{"formula": "CuZn₃InS₅ (0 2 1̄) surface", "sg": "P1, no. 1", "case": "outermost layer CuZn₃InS₅, subsurface S, from the bulk band edges", "xc": "hybrid DFT (HSE06)", "electron affinity (EA) [eV]": 3.88}
{"formula": "monoclinic ZrO2", "sg": "P21/c", "case": "F on O's site", "xc": "hybrid DFT (HSE06)", "μ_spin(q = +1) [μB]": 0, "μ_spin(q = 0) [μB]": 1}
{"formula": "scheelite-type CaMoO4", "sg": "I41/a", "case": "N on O's site", "xc": "hybrid DFT (HSE06)", "remark": "further charges may be stable", "(3+/+) charge transition level above the VBM [eV]": 1.63, "(3+/+) charge transition level below the CBM [eV]": 3.43, "(+/0) charge transition level above the VBM [eV]": 2.10, "(+/0) charge transition level below the CBM [eV]": 2.97, "(0/-) charge transition level above the VBM [eV]": 2.20, "(0/-) charge transition level below the CBM [eV]": 2.86}
{"formula": "Sn0.381Ge0.619O2", "sg": "P42/mnm", "case": "random alloy", "xc": "DFT (r2SCAN)", "mixing enthalpy [meV per atom]": 43.8, "Ω (regular solution model) [eV per shared site]": 0.557, "ρ [g cm⁻³]": 6.54, "volume expansion relative to Vegard's rule [%]": 0.3}